Simulation summary

r2SCAN+rVV10 run on tetragonal ZrO2 (101)/Zn2SnO4 (101) [spinel (111)] interface, lattice match 2 finished: work of separation = 1.09 J/m², shortest distance across = 1.90 Å, interface dipole = 0.135 eV
r2SCAN+rVV10 run on I-42d CuInS2(110) on P-4m2 Si3Ge(112) [diamond structure (110)] finished: work of separation = 2.07 J/m², shortest distance across = 2.23 Å, interface dipole = -0.180 eV